Ni2CdP2O8 [#70] by PBE+U -> total magnetic moment per atom 0.00 μB/atom
Mn3S2Se [#119], (001) in-plane biaxial strain of -2.4% by PBE (remark: not the ground state) -> total magnetic moment per atom 2.47 μB/atom
Co6RhRu [#25], applied [010]–[001] shear of +1.8% by PBEsol -> total magnetic moment per atom 1.10 μB/atom
MnFeAsCl [#25] by PBEsol -> total magnetic moment per atom 1.02 μB/atom
NiCo [#123], (001) in-plane biaxial strain of +1.5% by r2SCAN -> total magnetic moment per atom 1.26 μB/atom [experiment: unstrained Co0.5Ni0.5 (alloy, Fm-3m): saturation moment per atom = 1.14 μB]
ZnCoPb2O4 [#123] by LDA -> total magnetic moment per atom 0.24 μB/atom
FePtPdNi [Pmm2] by WC -> total magnetic moment per atom 1.13 μB/atom
Ni3Mn3AsP2 [#174], (0001) plane strained biaxially by +2.4%, remaining dimensions unchanged by PBEsol -> total magnetic moment per atom 0.80 μB/atom
MnSe [#194], in the MnTe lattice by PBE -> total magnetic moment per atom 2.30 μB/atom
K2CoF4 [Fmmm] by PBEsol+U -> total magnetic moment per atom 0.00 μB/atom
FeCo [#12] by r2SCAN -> total magnetic moment per atom 2.30 μB/atom [experiment: FeCo (Pm-3m): saturation moment per atom = 2.4 μB (nearly complete atomic order)]
MoY2N2O2 [#187] by RPBE -> total magnetic moment per atom 0.12 μB/atom
gaspéite (NiCO3), (0001) in-plane biaxial strain of +1% by r2SCAN -> total magnetic moment per atom 0.00 μB/atom
V2Sr3O5Br2 [#139] by PBEsol -> total magnetic moment per atom 0.33 μB/atom
NbFePb2O6 [#225], ↑↓↑↓ spin stacking of (111) planes by PBEsol -> total magnetic moment per atom 0.00 μB/atom
Zn2CoCs3F9 [#194] by PBE+U -> total magnetic moment per atom 0.20 μB/atom